Calculated properties

DFT-r2SCAN gives Ce2PbRu2 in Cmmm, orthorhombic a mean Bader basin volume V_Bader of Ce of 19.9 Å3, a mean Bader basin volume V_Bader of Ru of 20.3 Å3 and a mean Bader basin volume V_Bader of Pb of 32.0 Å3. DFT-r2SCAN predicts that As7Gd2Ni12 in P-6, hexagonal has an average Bader charge of Gd of 1.58 e, an average Bader charge of Ni of 0.04 e and an average Bader charge of As of -0.52 e. DFT-HSE06 gives CH6N2O3 in Pbcn, orthorhombic a theoretical bandgap energy of 6.71 eV. DFT-r2SCAN predicts that Ac2Cs3LaO6 in C2/m, monoclinic has a splitting of the top two valence bands of 0.05 eV.